Computed values

Calculations on CsVBr$_6$ [C2/m, #12] with hybrid DFT (HSE06) (remark: doubtful) yield a hole effective mass m$_h$* harmonically averaged over directions of 2.547 m_0.

Calculations on Cd$_4$Zn$_2$S$_3$Se$_3$ [P3m1, #156] with DFT (r2SCAN) yield a hole effective mass m$_h$* harmonically averaged over directions of 0.420 m_0, a modulus of rigidity (Hill average) of 18.75 GPa, an isotropic Young's modulus in the Voigt–Reuss–Hill (VRH) scheme of 50.83 GPa, a c$_{11}$ of 81.92 GPa and a c$_{12}$ of 46.33 GPa.

With DFT (r2SCAN), we obtain for Li2MgZnSb2 [P-4m2] a hole effective mass m$_h$* harmonically averaged over directions of 0.203 m_0.

With BEEF-vdW, we obtain for Zn2Ga2S5 [P-3m1] a hole effective mass m$_h$* harmonically averaged over directions of 0.811 m_0.

Calculations on K$_6$OTe$_2$ [Fm-3m, #225] with DFT (r2SCAN) (remark: doubtful) yield a hole effective mass m$_h$* harmonically averaged over directions of 0.839 m_0.

Calculations on TlHSe [Pm, #6] with r2SCAN+rVV10 yield a hole effective mass m$_h$* harmonically averaged over directions of 0.250 m_0, a modulus of rigidity (Hill average) of 6.05 GPa, an isotropic Young's modulus in the Voigt–Reuss–Hill (VRH) scheme of 16.55 GPa and a Poisson's ratio (Hill) of 0.369.

Calculations on MgY$_4$Se$_7$ [Cm, #8] with AM05 yield a hole effective mass m$_h$* harmonically averaged over directions of 0.507 m_0.

Calculations on NaLiCu2S2 [Imm2] with r2SCAN+D3(BJ) yield a hole effective mass m$_h$* harmonically averaged over directions of 0.343 m_0 and an alloy formation enthalpy from the P63/mmc parent compounds NaCuS and LiCuS of 16.45 meV/atom.

Calculations on KGaC$_2$O$_6$ [R-3, #148] with DFT (r2SCAN) (remark: doubtful) yield a hole effective mass m$_h$* harmonically averaged over directions of 4.231 m_0.

With DFT (PBEsol), we obtain for ordered Rb$_{0.5}$Cs$_{0.5}$IS$_3$ [Pm, #6] (remark: doubtful: the gap is so narrow that the bands may be inverted) a hole effective mass m$_h$* harmonically averaged over directions of 0.511 m_0.

Calculations on Cu$_2$CdSiSTeSe$_2$ [Cm, #8] with optB86b-vdW (remark: doubtful) yield a hole effective mass m$_h$* harmonically averaged over directions of 0.231 m_0.

Calculations on CaLaAsSe [R3m, #160] with r2SCAN+D3(BJ) yield a hole effective mass m$_h$* harmonically averaged over directions of 0.676 m_0.

With DFT (r2SCAN), we obtain for BeCdSe$_2$ [Pmc2$_1$, #26] a hole effective mass m$_h$* harmonically averaged over directions of 0.434 m_0.

With r2SCAN+rVV10, we obtain for ZnHfO$_3$ [R-3, #148] (remark: doubtful) a hole effective mass m$_h$* harmonically averaged over directions of 1.568 m_0.

With DFT (LDA), we obtain for CsPbTlCl$_6$ [P312, #149] (remark: doubtful: it relaxed to a cell whose proportions differ from the given one's by over 8%) a hole effective mass m$_h$* harmonically averaged over directions of 2.755 m_0, a modulus of rigidity (Hill average) of 2.61 GPa, an isotropic Young's modulus in the Voigt–Reuss–Hill (VRH) scheme of 7.32 GPa, a c$_{11}$ of 27.27 GPa, a c$_{12}$ of 24.02 GPa and a c$_{13}$ of 10.44 GPa.

Calculations on K$_2$GeH$_6$ [Fm-3m, #225] with DFT (r2SCAN) yield a hole effective mass m$_h$* harmonically averaged over directions of 0.937 m_0.